Calculated properties

crystal	case	theory	remark	result
the gas-phase dissociative electron attachment e⁻ + SnMe3(SMe) → SnMe2(SMe)⁻ + CH3	-	ωB97M-V//ωB97X-D3(BJ)	not checked against measurements	thermochemical onset at 0 K 0.86 eV
solid Zn(C11H22N2OPS)2 (C11H22N2OPS has SMILES CC(C)P([S-])(=NC(=O)N1CCCC1)C(C)C)	molecular crystal, space group P-1, 2 formula units per primitive cell	rev-vdW-DF2	this method missed its lab check on differences between like compounds; probably too high, as the crystal has no thermal expansion or disorder; a very soft mode may overstate the entropy and pressure	ΔS_subl (T = 298 K, P = 1 bar) 325 J/(mol K)